First-principles data

According to optB88-vdW//rev-vdW-DF2, the dissociation of adsorbed CH$_{2}$CHC into adsorbed CHCHC and H on Pt(111) (remark: the same calculation in rev-vdW-DF2 missed its lab check) has a barrier height from the adsorbed reactant to the transition state of 1.19 eV.
At the optB88-vdW//rev-vdW-DF2 level, SiI$_{4}$(ads) → SiI$_{3}$(ads) + I(ads) on tetragonal MoSi$_{2}$(110) (Mo/Si termination) (remark: the same calculation in rev-vdW-DF2 missed its lab check; the barrier may be too low, as DFT didn't follow the whole path) shows a barrier height from the adsorbed reactant to the transition state of 0.28 eV and a transition-state energy relative to the gas-phase reactant of -2.95 eV.
At the r²SCAN+rVV10//rev-vdW-DF2 level, the reaction HCOOH* → COOH* + H* on Ir(100) (remark: the same calculation in rev-vdW-DF2 missed its lab check) shows a barrier height from the adsorbed reactant to the transition state of 0.36 eV and a transition-state energy relative to the gas-phase reactant of -0.69 eV.
At the RPBE//rev-vdW-DF2 level, the reaction SiHCl3* → SiCl3* + H* on Si-terminated CoSi2(111) precovered with 3.4 acac per nm² (1.49 nm² cell, acac: acetylacetonate) (remark: the layer rearranges into a lower form than its reference; the layer has a lower arrangement that the search missed; counts from the reactant's rearranged layer; the barrier may be too low, as DFT didn't follow the whole path; a lower path may have been missed; the reactant is unbound in this method, so this means little) shows a barrier height from the adsorbed reactant to the transition state of 2.98 eV.
According to rev-vdW-DF2, the reaction Al(N(CH3)2)3* → Al(N(CH3)2)2* + N(CH3)2* on Al/Sc-terminated Al3Sc(111) precovered with 10.3 Sc per nm² (2.03 nm² cell) (remark: this method missed its lab check on clean surfaces' barriers; the surface itself rearranges) has a barrier height from the adsorbed reactant to the transition state of 0.22 eV, a transition-state energy relative to the gas-phase reactant of -3.59 eV and a ΔΔE_TS (covered − clean, each vs. gas phase) of -2.05 eV.
According to rev-vdW-DF2, the decomposition of SiCl$_{4}$* to SiCl$_{3}$* + Cl* over Ni/Si-terminated NiSi(111) in the presence of coadsorbed PF$_{3}$ (2.6 nm⁻²) (supercell area of 1.16 nm²) (remark: this method missed its lab check on clean surfaces' barriers) has a barrier height from the adsorbed reactant to the transition state of 0.70 eV, a transition-state energy relative to the gas-phase reactant of 0.31 eV and a ΔΔE_TS (covered − clean, each vs. gas phase) of 0.20 eV.
At the optB88-vdW//rev-vdW-DF2 level, the reaction AlClI* → AlI* + Cl* on Al-terminated D023-ZrAl$_{3}$(110) (remark: the same calculation in rev-vdW-DF2 missed its lab check) shows a barrier height from the adsorbed reactant to the transition state of 0.31 eV.
At the optB88-vdW//rev-vdW-DF2 level, the reaction AlH(CH3)2* → Al(CH3)2* + H* on Al-terminated θ-CuAl2(001) precovered with 2.2 Me-amd per nm² (1.83 nm² cell, Me-amd: N,N'-dimethylacetamidinate) (remark: the same calculation in rev-vdW-DF2 missed its lab check on clean surfaces' barriers; the layer has a lower arrangement that the search missed) shows a barrier height from the adsorbed reactant to the transition state of 0.56 eV, an E$_{a}$ of the reverse step, with the products adsorbed apart as the reference of 0.15 eV and a transition-state energy relative to the gas-phase reactant of -1.59 eV.
At the RPBE//rev-vdW-DF2 level, the reaction CNH2* → CNH* + H* on Si-terminated Mo5Si3(110) shows a barrier height from the adsorbed reactant to the transition state of 1.74 eV.
According to r²SCAN+rVV10//rev-vdW-DF2, the reaction HI* → H* + I* on Ru(0001) precovered with 1.9 (Cp) per nm² (supercell area of 1.59 nm²) (remark: the same calculation in rev-vdW-DF2 missed its lab check on clean surfaces' barriers) has a barrier height from the adsorbed reactant to the transition state of 0.24 eV and an E$_{a}$ of the reverse step, with the products adsorbed apart as the reference of 2.74 eV.
At the rev-vdW-DF2 level, the reaction Al(CH3)2(Cp)* → Al(CH3)(Cp)* + CH3* on Al/Rh-terminated RhAl(110) (remark: this method missed its lab check; an adsorbate's ring lies on the surface, and has nearly left its metal) shows a barrier height from the adsorbed reactant to the transition state of 0.15 eV.
According to RPBE//rev-vdW-DF2, Rh(CH$_{3}$)(CO)$_{2}$* → Rh(CO)$_{2}$* + CH$_{3}$* on Rh(100) has a barrier height from the adsorbed reactant to the transition state of 0.05 eV.
According to r²SCAN+rVV10//rev-vdW-DF2, the reaction Ti(CH3)Cl3* → TiCl3* + CH3* on Al-terminated γ-TiAl(110) precovered with 8.8 H per nm² (1.37 nm² cell) (remark: the same calculation in rev-vdW-DF2 missed its lab check on clean surfaces' barriers; the energy of spin polarization is rev-vdW-DF2's; the slab's lower magnetic state isn't used) has a barrier height from the adsorbed reactant to the transition state of 0.92 eV, a transition-state energy relative to the gas-phase reactant of -1.62 eV and a ΔΔE_TS (covered − clean, each vs. gas phase) of 0.13 eV.
According to optB88-vdW//rev-vdW-DF2, the reaction Al(C2H5)(dmap)* → Al(dmap)* + C2H5* on Al/Cu-terminated η2-CuAl(001) (axes b < c < a) (dmap: 1-dimethylamino-2-propoxide) (remark: the same calculation in rev-vdW-DF2 missed its lab check) has a barrier height from the adsorbed reactant to the transition state of 0.85 eV.
At the optB88-vdW//rev-vdW-DF2 level, the surface reaction SiHBr$_{3}$_ads → SiBr$_{3}$_ads + H_ads on C54-type TiSi$_{2}$(131) terminated by both Si and Ti atoms (axis convention a < b < c) (remark: the same calculation in rev-vdW-DF2 missed its lab check; it probably has a faster way to split) shows a barrier height from the adsorbed reactant to the transition state of 0.06 eV and a transition-state energy relative to the gas-phase reactant of -1.23 eV.
At the optB88-vdW//rev-vdW-DF2 level, the reaction Si2Cl6* → 2 SiCl3* on Si-terminated PtSi(011) (axes b < a < c) precovered with 5.7 Cl per nm² (supercell area of 1.58 nm²) (remark: the same calculation in rev-vdW-DF2 missed its lab check on clean surfaces' barriers; the surface itself rearranges; the layer rearranges into a higher form than its reference, and a lower one may exist; a lower path, on which other bonds change too, may exist) shows a barrier height from the adsorbed reactant to the transition state of 3.76 eV.
At the r²SCAN+rVV10//rev-vdW-DF2 level, Al(CH$_{3}$O)(ads) → Al(ads) + CH$_{3}$O(ads) on Al$_{3}$Ta(110), Al termination (remark: the same calculation in rev-vdW-DF2 missed its lab check) shows a barrier height from the adsorbed reactant to the transition state of 0.40 eV.
At the rev-vdW-DF2 level, the reaction Ni(EtCp)2* → Ni(cyclo[C(CHCH3)CHCHCHCH])(EtCp)* + H* on Al-terminated NiAl(100) (remark: this method missed its lab check) shows a barrier height from the adsorbed reactant to the transition state of 0.90 eV and a transition-state energy relative to the gas-phase reactant of -1.44 eV.
At the RPBE//rev-vdW-DF2 level, SiBrCH$_{3}$* → CH$_{3}$* + SiBr* on W(110) (remark: the path may rise further; only an estimate, as no saddle converged) shows a barrier height from the adsorbed reactant to the transition state of 0.13 eV.
According to optB88-vdW//rev-vdW-DF2, the reaction Sc(N(CH3)2)* → Sc(CH3NCH2)* + H* on Sc/Si-terminated ScSi(010) (axes c < a < b) (remark: the same calculation in rev-vdW-DF2 missed its lab check; the barrier may be too low, as DFT didn't follow the whole path) has a barrier height from the adsorbed reactant to the transition state of 0.64 eV.
According to r²SCAN+rVV10//rev-vdW-DF2, the reaction Ru(C6H6)(chd)* → Ru(chd)* + C6H6* on Al-terminated RuAl(100) precovered with 16.1 H per nm² (1.61 nm² cell, chd: 1,3-cyclohexadiene) (remark: the same calculation in rev-vdW-DF2 missed its lab check on clean surfaces' barriers; DFT didn't follow the whole path) has a barrier height from the adsorbed reactant to the transition state of 1.26 eV.
At the r²SCAN+rVV10//rev-vdW-DF2 level, the reaction AlCpI2* → AlI2* + (Cp)* on Al/Ir-terminated IrAl(110) (remark: the same calculation in rev-vdW-DF2 missed its lab check; an adsorbate's ring lies on the surface, and has nearly left its metal; further bonds break past the saddle) shows a barrier height from the adsorbed reactant to the transition state of 0.87 eV.
According to rev-vdW-DF2, the surface reaction SiHF$_{3}$* → SiHF$_{2}$* + F* over ZrSi$_{2}$(021), Si-terminated, axes c < a < b (remark: this method missed its lab check; DFT didn't follow the whole path) has a barrier height from the adsorbed reactant to the transition state of 0.44 eV and a transition-state energy relative to the gas-phase reactant of 0.23 eV.
According to optB88-vdW//rev-vdW-DF2, the reaction Co(tmeda)Cl2* → Co(tmeda)Cl* + Cl* on Co/Si-terminated CoSi(100) precovered with 14.1 Si per nm² (1.56 nm² cell, tmeda: tetramethylethylenediamine) (remark: the same calculation in rev-vdW-DF2 missed its lab check on clean surfaces' barriers; the surface itself rearranges; an adsorbed state may be short-lived) has a barrier height from the adsorbed reactant to the transition state of 0.05 eV.
According to optB88-vdW//rev-vdW-DF2, the reaction MoH2Cp2* → MoH2(cyclo[CCHCHCHCH])(Cp)* + H* on Mo(110) precovered with 4.6 NH per nm² (1.75 nm² cell) (remark: the same calculation in rev-vdW-DF2 missed its lab check on clean surfaces' barriers; an adsorbate's ring lies on the surface, and has nearly left its metal; the barrier may be too high, as the path starts above the reactants' lowest state) has a barrier height from the adsorbed reactant to the transition state of 1.32 eV.
According to r²SCAN+rVV10//rev-vdW-DF2, the reaction Hf(MeCp)2(CH3)* → Hf(MeCp)(CH3)* + (MeCp)* on Hf/N-terminated HfN(100) (remark: the same calculation in rev-vdW-DF2 missed its lab check; DFT didn't follow the whole path) has a barrier height from the adsorbed reactant to the transition state of 0.86 eV.
According to RPBE//rev-vdW-DF2, the splitting of an AlCl adsorbate into aluminum and chlorine adatoms on the Ni$_{2}$Al$_{3}$(10$\bar{1}$1) face terminated by its aluminum layer (remark: the saddle has no imaginary mode on a rigid slab) has a barrier height from the adsorbed reactant to the transition state of 0.69 eV and a transition-state energy relative to the gas-phase reactant of -1.42 eV.
According to RPBE//rev-vdW-DF2, cyclo[C(CH$_{3}$)N(CH$_{3}$)SiHN(CH$_{3}$)]* → SiHN(C(CH$_{3}$)(NCH$_{3}$))(CH$_{3}$)* on Co(0001) (remark: DFT didn't follow the whole path) has a barrier height from the adsorbed reactant to the transition state of 0.25 eV.